{"compound": "(100)-oriented Ag2Al2Co surface", "space_group": "I4mm", "system": "thickness t = 11.8 Å", "method": "r2SCAN", "mean density of states in a window of roughly ±0.2 eV centred on E_F [states/eV per atom]": 0.366, "spin polarization P close to the Fermi level [%]": -12.45, "largest local magnetic moment (spin contribution) [μB]": 1.819}
{"compound": "(110)-oriented Cr2TaW surface", "space_group": "Fm-3m", "system": "thickness t = 4.3 Å", "method": "r2SCAN", "mean density of states in a window of roughly ±0.2 eV centred on E_F [states/eV per atom]": 1.179}
{"compound": "HfZrTaS6", "space_group": "P312", "system": "sheet, 1 layer", "method": "HSE12s", "mean density of states in a window of roughly ±0.2 eV centred on E_F [states/eV per atom]": 0.365}
{"compound": "MoS4Ta", "space_group": "Pmma", "system": "two-dimensional structure, 3-layer-thick film", "method": "HISS+SOC", "mean density of states in a window of roughly ±0.2 eV centred on E_F [states/eV per atom]": 0.259}
{"compound": "(101)-oriented Mn2Pd3 surface", "space_group": "I4/mmm", "system": "thickness t = 9.0 Å", "method": "r2SCAN+rVV10", "remark": "not the ground state", "mean density of states in a window of roughly ±0.2 eV centred on E_F [states/eV per atom]": 0.372, "spin polarization P close to the Fermi level [%]": -22.57, "largest local magnetic moment (spin contribution) [μB]": 4.408}
{"compound": "vanadium (V)", "system": "(0001) thin film, thickness of about 11 Å, with substitution of the outermost V by Ti", "method": "r2SCAN", "mean density of states in a window of roughly ±0.2 eV centred on E_F [states/eV per atom]": 1.549}
{"compound": "(100)-oriented CN2O3Ti6 surface", "space_group": "C2/m", "system": "thickness t = 12.8 Å", "method": "HSE06", "mean density of states in a window of roughly ±0.2 eV centred on E_F [states/eV per atom]": 0.355}
{"compound": "Mo2V", "space_group": "Cmcm", "method": "HSE06", "mean density of states in a window of roughly ±0.2 eV centred on E_F [states/eV per atom]": 0.425}